Computed values

Compound, Symmetry, Functional, Spin splitting of the valence band [meV], Valence-band linear Rashba/Dresselhaus spin-splitting coefficient [eV Å], Energy separation of the spin-split conduction bands [meV], Linear spin-splitting coefficient of the conduction band [eV Å]
Fr4KLiGa2F12, R-3m, r2SCAN with spin–orbit coupling, 0.00, 0.00, 0.00, 0.00
Sr2TeF2, I4/mmm, r2SCAN with spin–orbit coupling, 0.00, 0.00, 0.00, 0.00